[GGA-PBEsol] In3PAs2 (space group P3m1), (11-20) surface, 4.3 Å film: surface energy σ = 0.5 J/m²
[rev-vdW-DF2] (010) Ba2LaSbO6 surface (space group C2/m, No. 12), 6.1 Å thick film (remark: doubtful: it includes the strain energy of another functional's geometry): surface energy σ = 1.3 J/m²
[GGA-PBE] (11-20) ordered Ba0.5Sr0.5F2 surface (space group R-3m, No. 166), 6.5 Å thick film: surface energy σ = 0.5 J/m²
[GGA-PBEsol] (10-11) FePt2Ni2 surface (space group R-3m, No. 166), 4.6 Å thick film: surface energy σ = 2.3 J/m²
[WC] TiO2 (anatase), (110) surface, 6.7 Å thick film (remark: doubtful: it includes the strain energy of another functional's geometry): surface energy σ = 1.3 J/m² [experiment: TiO2 (anatase, I41/amd): mean surface energy = 0.7 J/m²]
[GGA-PBE] (110) B1 LiH surface, 5.6 Å thick film: surface energy σ = 0.8 J/m²
[PET-OMat-S (machine-learned potential)] (001) RhGe surface (space group Pnma, No. 62), 6.5 Å thick film: surface energy σ = 1.4 J/m²
[GGA-PBEsol] (11-20) CdZnSSe surface (space group R3m, No. 160), 8.1 Å thick film: surface energy σ = 0.4 J/m²
[Tersoff (force field)] (100) CSi2 surface (space group Imm2, No. 44), 4.8 Å thick film: surface energy σ = 1.7 J/m²
[GGA-PBE] TiMoAl6 (space group C2/m), (010) surface, 7.6 Å film: surface energy σ = 1.8 J/m²
[GGA-PBE] (110) Al2MnCu surface (space group P4/mmm, No. 123), 8.0 Å thick film: surface energy σ = 1.5 J/m²
[MACE-MPA-0 (machine-learned potential)] SnGeO4 (space group P21/c), (010) surface, 4.7 Å film: surface energy σ = 0.9 J/m²
[LDA] (001) cubic ZrN surface, 9.1 Å thick film (remark: doubtful: it includes the strain energy of another functional's geometry): surface energy σ = 1.9 J/m²
[r²SCAN] (001) NaO3Br surface (space group P213, No. 198), 10.0 Å thick film: surface energy σ = 0.2 J/m²
[GGA-PBEsol] (010) ordered Ga0.5Al0.5As surface (space group Cm, No. 8), 10.1 Å thick film: surface energy σ = 0.8 J/m²
[GGA-PBEsol] (010) InGaAlAs3 surface (space group Imm2, No. 44), 10.4 Å thick film (remark: doubtful: it includes the strain energy of another functional's geometry): surface energy σ = 0.7 J/m²
[PET-MAD-S 1.6 (machine-learned potential)] (010) In3PAsSb surface (space group Cm, No. 8), 6.5 Å thick film: surface energy σ = 0.6 J/m²
[MACE-MPA-0 (machine-learned potential)] NiCuAl (space group Cm), (010) surface, 6.8 Å film: surface energy σ = 1.7 J/m²
[vdW-DF-C09] (10-10) NiAs-type NiS surface, 11.8 Å thick film: surface energy σ = 1.0 J/m²
[BLYP] HfPtS2Se2 (space group Imm2), (110) surface, 5.3 Å film (remark: doubtful: it includes the strain energy of another functional's geometry): surface energy σ = 0.3 J/m²
[PET-OMat-S (machine-learned potential)] (001) ZrGeSi surface (space group C2/c, No. 15), 11.3 Å thick film: surface energy σ = 1.4 J/m²
[LAK] Hf2N2O (space group C2/c), (001) surface, 4.8 Å film (remark: doubtful: it includes the strain energy of another functional's geometry): surface energy σ = 2.2 J/m²
[r²SCAN] (100) tetragonal GeAs surface, 9.3 Å thick film (remark: doubtful: it includes the strain energy of another functional's geometry): surface energy σ = 0.6 J/m²
[GGA-PBEsol] (11-20) CsNbF6 surface (space group R-3, No. 148), 8.0 Å thick film: surface energy σ = 0.1 J/m²